compound; space group; case; theory; remark; result
homonuclear pair of neutral lithium atoms in isolation; -; pair energy minus the sum of the isolated-atom energies, lowest state found; scalar-relativistic LDA; not checked against measurements; "pair potential V(r) at r = 0.05 Å 2026.7 eV; pair potential V(r) at r = 0.07 Å 1319.5 eV; pair potential V(r) at r = 0.1 Å 813.2 eV; pair potential V(r) at r = 0.125 Å 591.3 eV; pair potential V(r) at r = 0.15 Å 451.4 eV; pair potential V(r) at r = 0.2 Å 289.9 eV"
AlN(10-10) with one NH2 adsorbed at each top-layer Al site and one H at each top-layer N site; -; "surface N atom (bonded to 2 H and Al, and to Si of the adsorbate; 0.1 Å above the adsorbate-free surface's top heavy atom) beside the adsorbed product of the step N-H* + SiH2Cl2 → N-SiH2Cl* + HCl, surface coverage 1.08 nm⁻²"; PBEsol ΔSCF on r²SCAN+rVV10 geometries; "its lab check passed, but had no case like this; the product may have lower forms"; "N 1s BE (vs. E_vac of the adsorbate-free surface, one-point calibration to experiment) 403.24 eV; binding energy offset of the nitrogen 1s photoemission peak from the substrate's own peak 2.30 eV"
coincidence interface of Ru(0001) with Ta-terminated WC-type TaN(0001); -; 16:13 supercell match, relative rotation 13.9°, with the strain (2.2% and 2.2%) applied to TaN; DFT-PBEsol; "the same calculation in r2SCAN missed its lab check; an idealized interface"; Wad 5.81 J/m^2
tetragonal (P42/nmc) ZrO2 with Co on 6.25% of the cation sites and compensating vacancies on 3.12% of the O sites; -; stress-free, one quasi-random Zr30Co2O62 cell; DFT-HSE06; the same calculation in r2SCAN+rVV10 missed its lab check; "mean static dielectric constant at fixed strain 41.7; smallest principal value of εr^S (static) 20.4; intermediate principal clamped static permittivity ε^S 45.1; maximum principal static dielectric constant, strain-clamped 59.5"
amorphous HfO2 surface with an OH density of 6.7 nm⁻²; -; reaction O-H* + HfCpCl3 → O-Hf(C5H5)Cl2* + HCl (HfCpCl3 = trichloro(cyclopentadienyl)hafnium), 1.19 nm² surface unit cell; ωB97M-V//r²SCAN+rVV10; "r2SCAN+rVV10 missed its lab check on barriers; from a constrained structure, not a true saddle; one patch of a glass that a learned potential made"; "Ea from the adsorbed state 1.40 eV; energy of the transition state with respect to the separated reactants -1.17 eV"
pseudomorphic Cu on V(100); -; 3 monolayers; r²SCAN+rVV10; the slab's magnetism may be an artefact; "work function, φ 4.56 eV; shortest bond from the contact layer to a substrate V atom 2.57 Å; mean Bader charge per first-layer atom -0.43 e; absolute Hirshfeld spin moment per atom of the top layer 0.00 μB; Ed − EF of the surface layer -2.21 eV"
bare Cu(111); -; "reaction [C5H9O2]* + HfCl4 → Cl* + [C5H9O2]HfCl3* at a full inhibitor layer of pivalic acid (bound by tBuCOOH → C5H9O2* + ½ H2; 3.4 per nm²), 1.48 nm² cell"; rev-vdW-DF2//r²SCAN+rVV10; "not checked against measurements; the top may be a constrained point on the way into the layer"; energy of the transition state with respect to the separated reactants 0.52 eV
amorphous InGaZnO4; -; "Ga atom (with a share of the trapped electrons; neighbours O at 1.84, 1.88 and 1.89 Å; nearest metal In at 2.63 Å; 2.2 Å from the defect) at an O vacancy holding one H (charge -1; as H on metal; the missing O was bonded to 1 In and 3 Ga; nearest metals Ga at 2.0 Å, Ga at 2.2 Å, Ga at 2.5 Å, In at 2.5 Å and In at 2.9 Å)"; HSE06 on r²SCAN geometries; "such values missed their lab check; a learned potential made the glass; metals trap two of the electrons, and in HSE06 such forms are almost never as stable as charge +1"; "NQCC C_Q for Ga-71 -14.5 MHz; ηQ 0.35"
Cl-covered Si(001)-2×1; -; reaction SiH2(g) + Cl* → SiH2Cl* (insertion in a surface bond) at a surface Ge atom next to Si, surface cell area 2.36 nm²; RPBE//r²SCAN+rVV10; "not checked against measurements; a structure isn't fully relaxed"; "adsorption energy before reaction, E(adsorbed) − E(separated) -1.10 eV; energy of the product relative to the separated reactants -2.59 eV"
near-interfacial V_O in an amorphous HfO2/In3GaZn2O8 bilayer, both layers amorphous; -; site in the amorphous In3GaZn2O8 film, 1.6 Å off interface 2, bonds to 1 hafnium, 2 indium and 1 zinc; DFT-HSE06; one site in one model; "total spin magnetization in charge state 0 0.00 μB; shortest Zn–In separation across the vacancy, charge state 0 3.04 Å"
Σ75 (7-51)[11-2] symmetric tilt grain boundary in rock-salt TiC; -; -; RPBE; not checked against measurements; work of separation 3.15 J/m^2
gas-phase fragmentation pathway [NbCl]⁺ → [Cl]⁺ + Nb; -; -; ωB97M-V//ωB97X-D3(BJ); not checked against measurements; ΔE of dissociation at 0 K 10.35 eV
α-cristobalite SiO2(101) with 4.9 single silanols per nm²; -; "reaction O-[C3H9Si]* + Ru(EtCp)2 → O-Ru(EtCp)* + [C3H9Si]EtCp (Ru(EtCp)2 = bis(ethylcyclopentadienyl)ruthenium) at a full inhibitor layer of (dimethylamino)trimethylsilane (bound by SiMe3(NMe2) + H* → SiC3H9* + C2H7N; 2.5 per nm²), 1.63 nm² cell"; optB88-vdW//r²SCAN+rVV10; "not checked against measurements; from a constrained structure, not a true saddle"; "energy of the transition state with respect to the separated reactants 4.26 eV; Ea from the adsorbed state 5.09 eV"
scission of chemisorbed RuCl4 into adsorbed RuCl3 and adsorbed Cl on CsCl-type RuSi(110) with Ru/Si termination; -; -; rev-vdW-DF2; further bonds break past the saddle; "d(Ru–Cl) at the transition state for the bond being cleaved 2.83 Å; magnitude of the imaginary frequency at the transition state in the rigid-slab approximation 114 cm^-1; q_Bader(ads) at the TS -1.63 e; ΔZPE‡ (forward) -0.03 eV"
indium zinc oxide (amorphous, 1 In per 1 Zn); -; nearest metal to an H on metal at an O vacancy holding one H (charge +1); HSE06 ΔSCF on r²SCAN geometries; "not checked against measurements; a learned potential made the glass; some sites include a lasting rearrangement of the glass"; "1-sigma scatter of the In 3d core-electron binding energy shift (ΔCEBE) across 6 sites where the atom concerned is indium 0.31 eV; 1-sigma scatter of the Zn 2p core-electron binding energy shift (ΔCEBE) across 6 sites where the atom concerned is zinc 0.12 eV"
activated complex through which SnCl2 and Si2H6 exchange ligands in the gas phase to form SnHCl and SiH3SiH2Cl; -; reaction path with spin multiplicity 1; ωB97X-D3(BJ); -; "imaginary-mode wavenumber (magnitude) 314 cm^-1; d(Sn–Si) of the additional bond between the reactants 3.23 Å; MBO of the extra Sn–Si bond between the two reactants 0.18; q_Hirshfeld (first reactant fragment) 0.06 e"
the gas-phase dissociation RuMe⁺ → Ru + CH3⁺; -; -; ωB97M-V//ωB97X-D3(BJ); "not checked against measurements; a ground state's spin is unsure; an atom's spin-orbit lowering may be too small"; ΔE of dissociation at 0 K 4.58 eV
Cu2O(100) with 5.6 bridging OH per nm² (a model of copper's native oxide) versus amorphous SiO2 with 4.1 OH per nm²; -; initial uptake of tricarbonyl(1,3-cyclohexadiene)ruthenium with no inhibitor, precursor at 10 Pa; transition-state theory on HSE06-D3(BJ)//r²SCAN+rVV10 (no better than guessing on published processes); "r2SCAN+rVV10 missed its lab check on sticking probabilities; first steps on ideal surfaces, not a film's selectivity; one patch of a glass that a learned potential made; the limits are for a further step that takes 1 s or no time; the slab has a lower form; this approach missed its lab check on selectivity; uptake on SiO2 may be too low"; "lower-bound estimate of the decadic logarithm of the uptake-rate ratio of oxidised Cu to SiO2 at 150 °C -10.4; lower-bound estimate of the decadic logarithm of the uptake-rate ratio of oxidised Cu to SiO2 at 250 °C -8.4; lower-bound estimate of the decadic logarithm of the uptake-rate ratio of oxidised Cu to SiO2 at 350 °C -7.1; log10 of the oxidized-Cu/SiO2 uptake rate ratio, upper limit, at 150 °C -1.0; log10 of the oxidized-Cu/SiO2 uptake rate ratio, upper limit, at 250 °C -0.1; log10 of the oxidized-Cu/SiO2 uptake rate ratio, upper limit, at 350 °C -0.3"
surface-bound CH3CH(CH3)NCCH3 on aluminum-terminated θ-CuAl2(001); -; -; optB88-vdW//rev-vdW-DF2; the same calculation in rev-vdW-DF2 missed its lab check; ΔEf (vs. CH4(g), NH3(g), H2(g)) 3.06 eV
one palladium atom on a suspended hexagonal BN single layer with a four-atom nanopore centred on a missing N site, its three neighbours also missing; -; -; r²SCAN+rVV10; "not checked against measurements; the top is a crossing of two electronic states; assumes that the spin changes freely; leaving the opening costs more"; Eb for penetration through the sheet, from the landing site 0.01 eV
monoclinic ZrO2(-111), hydroxylated (4.5 bridging OH per nm²); -; "reaction [C4H8O]H* + Hf(NMe2)4 → [C4H8O]Hf(NMe2)3* + HNMe2 (Hf(NMe2)4 = tetrakis(dimethylamido)hafnium) at a full inhibitor layer of butanal (bound by butanal + H* → C4H9O*; 3.0 per nm²), less one molecule per cell,, 1.33 nm² surface unit cell"; optB88-vdW//r²SCAN+rVV10; "not checked against measurements; the separated products may be too high"; energy of the separated products relative to the separated reactants -1.29 eV
hydrogen interstitial defect in a-In-Ga-O, In/Ga = 2/1; -; mean over samples; HISS; "a learned potential made the glass; not checked against measurements; some of its traps are shallow in r2SCAN, and may ionise in a larger cell"; Ec − E(+1/-1), lowest-energy site for each charge state -0.50 eV
the aqueous cleavage of the Si-N bond of Si(NH2)2F-NHSiH3 (a cluster model of silicon nitride) by NH2O⁻; -; 3 further explicit waters, etchant at 1 mol/L, associative path; ωB97M-V/SMD//B3LYP-D4; "this method missed its lab check; the change with temperature is unreliable; probably overstates the barrier, as another protonated group would leave first; ωB97M-V's Si-N barriers are far below those from measured etch rates"; "effective activation Gibbs energy at 80 °C (maximum rise above the lowest preceding minimum, reactants and off-path minima included) 59.0 kJ/mol; log10 of the per-bond transition state theory rate in s⁻¹ at 80 °C in 1 M etchant 4.1"
S-MgCuAl2; -; (110)-oriented single crystal, current in the (110) plane at 90° to [1-10], completely diffuse boundary scattering at the surfaces; r²SCAN + a Boltzmann size-effect model; "not checked against measurements; its bulk resistivity comes from a calculation that missed its lab check"; "295 K resistivity of a 5 nm-thick film 12.0 micro-ohm cm; 295 K resistivity of a 10 nm-thick film 8.98 micro-ohm cm; 295 K resistivity of a 20 nm-thick film 7.24 micro-ohm cm"
polar orthorhombic Hf0.5Zr0.5O2 (space group Pca2_1) with 6.25% of the cations replaced by Y and 3.12% of the anions replaced by F; -; unstressed, one Hf15Zr15Y2O62F2 special quasi-random structure, single-domain, long axis labelled 1, positive 3 along the polarization relative to the fluorite parent phase; DFT-HSE06; not checked against measurements; "C11 352 GPa; C22 399 GPa; C33 394 GPa; C23 130 GPa; C13 101 GPa; C12 136 GPa"
an isolated pair of neutral Si and Ru atoms; -; lowest electronic state found, relative to the separate atoms; scalar-relativistic MP2; "not checked against measurements; far from CCSD(T), as second order isn't enough"; "pair potential V(r) at r = 1.4 Å 9.744 eV; pair potential V(r) at r = 1.5 Å 3.850 eV; pair potential V(r) at r = 1.6 Å -0.117 eV"
clean ruthenium (0001) surface; -; "reaction Ta(NMe2)5 → Ta(NMe2)4* + NMe2* (Ta(NMe2)5 = pentakis(dimethylamido)tantalum) at a full inhibitor layer of (dimethylamino)trimethylsilane (bound by SiMe3(NMe2) → SiC5H14N* + ½ H2; 1.9 per nm²), 1.57 nm² slab cell, gas phase at 10 Pa"; transition-state theory on optB88-vdW//r²SCAN+rVV10; "not checked against measurements; a product has no bond to the surface, and might desorb; the inhibitors move aside, over an unknown barrier; the product can fall back, so it assumes a further step that takes 1 s; with estimated vibrations"; "log₁₀ of the net reaction rate per surface site (s⁻¹) at 150 °C, side reactions ignored -25.4; log₁₀ of the net reaction rate per surface site (s⁻¹) at 250 °C, side reactions ignored -21.9; log₁₀ of the net reaction rate per surface site (s⁻¹) at 350 °C, side reactions ignored -19.6"
the gas-phase ion-pair formation e⁻ + SnEt3Cl → SnEt3⁺ + Cl⁻ + e⁻; -; -; r²SCAN-D4//ωB97X-D3(BJ); not checked against measurements; thermochemical threshold Eth(0 K) 6.84 eV
loss of one Cl atom from adsorbed SiH3Cl to the surface, forming SiH3* and Cl*, on Si-terminated TiSi2 (C54) (111); -; -; RPBE//rev-vdW-DF2; -; TS energy vs. gas-phase reactant 0.63 eV
the gas-phase reaction ZrF4(OH2) → ZrF4 + H2O; -; -; ωB97M-V//PBE0-D3(BJ); not checked against measurements; "bond-breaking enthalpy at 298 K 69.4 kJ/mol; Gibbs energy change on reaction at 298 K and 1 bar 35 kJ/mol; Gibbs energy change on reaction at 500 K and 1 bar 11 kJ/mol; Gibbs energy change on reaction at 700 K and 1 bar -13 kJ/mol"
diamond cubic Si; Fd-3m; C on Si's site, charge 0, Td symmetry, local vibrational mode: the only one, 3-fold degenerate; RPBE at r²SCAN's lattice; -; harmonic vibrational frequency (64-site supercell, single k-point) 587 cm^-1
cubic diamond (C); -; H_i, most stable geometry for each charge state; DD-r²SCAN; -; "relaxation volume in charge state -1 with the Fermi level at the valence band maximum 5.4 Å^3; relaxation volume of the defect with charge -1, electron chemical potential at the CBM 4.5 Å^3; ∂E^f/∂ε_biax, (001) plane, tensile ε > 0, q = -1, EF = VBM -281 meV/%; minimum ∂E_form/∂ε over orientations, uniaxial tension along [110] with lateral relaxation, charge state -1, Fermi level at Ev -275 meV/%; max ∂E_form/∂ε for [110] uniaxial stress, tension positive, maximum taken over orientations, charge state q = -1, εF = VBM -3 meV/%"